Simulation summary

Vanadium at the ruthenium position in orthorhombic ruthenium diboride (1/8 substitution) was studied in BLYP (remark: doubtful: it includes the strain energy of another functional's geometry), where its substitution energy equals -1.09 eV.
AuCuIn2Te4 [I-4] was studied in HSE06, where its calculated widest gap near the Fermi level equals 0.621 eV and its calculated gap between filled and empty levels equals 0.621 eV.
A neutral Ga-on-Cr antisite (site 1 of 2) in Cr4AuGaC2 [P-6m2] (32-atom cell, from the pure elements) was studied in r²SCAN (remark: doubtful: the cells may be in different spin or electronic states, so their differences needn't come from the stated change), where its defect formation energy equals -0.25 eV.
SrRa2Po3 [P-3m1] was studied in PBEsol, where its elastic Debye temperature equals 136.7 K.
dicalcium stannate(100) [Pbam] (14.3 Å thick) was studied in HSE06, where its calculated band gap equals 3.07 eV. In the lab, bulk Ca2SnO4 (Pbam) shows a band gap of 5.05 eV.
Within HISS, Cu4PdY5(110) [P4/mmm] (9.7 Å thick) is found to have a density of states within about 0.2 eV of the Fermi level of 0.647 states/eV per atom.
beta1-Cu3Al [Fm-3m] was studied in MS-B86bl, where its density of states within about 0.4 eV of the Fermi level equals 0.264 states/eV per atom.
Nb3TaHf4N4 [I4mm] was studied in r²SCAN, where its volume equals 14.1 Å³/atom.
P substituting for Sn in LiNbO3-type ZnSnO3 [R3c] (1 in 8) was studied in r²SCAN, where its substitution energy equals 2.08 eV.
Within LDA, Au3Co2Ti3(10-10) [P-62m] (17.6 Å thick) is found to have a work function of 4.33 eV.
A (100)-cut slab of InCaN (≈11-Å-thick layer with the outermost In substituted by Hg, indices in the ordered crystal's lattice basis) was studied in PBEsol, where its mean distance to the nearest neighbour equals 2.142 Å, its height between the outermost atoms equals 8.893 Å and its distance from a replaced site to the nearest atom of the rest of the film equals 2.045 Å.
Al5InP2As4 [P1] was studied in r²SCAN, where its calculated widest gap near the Fermi level equals 1.974 eV and its calculated gap between filled and empty levels equals 1.974 eV.
The (110) surface of Ti2W2C3 [C2/m] (8.7 Å film) was studied in r²SCAN, where its work function equals 3.26 eV.
A neutral Pt vacancy (site 1 of 4) in Pt4Cu2Al9 [P3m1] (45-atom cell, from the pure elements) was studied in HSE06 (remark: doubtful: it includes the strain energy of another functional's geometry), where its defect formation energy equals 3.62 eV.
VCs2F4(001) [I4/mmm] (14.6 Å thick) was studied in HSE06 (remark: not the ground state), where its net moment equals 0.43 μB/atom.
Within PBEsol, Mg substituting for Ag in Co2AgAl [P-6m2] (1 in 9) is found to have a density of states within about 0.4 eV of the Fermi level of 1.131 states/eV per atom.